Computed values

When a dilute Ru solute in Ta₃W (Immm) is calculated with r2SCAN, the Ru solution energy E_sol is -1.31 eV, the solution energy of Ru at the solubility limit is 0.01 eV and the volume change per Ru solute atom is -3.1 Å3.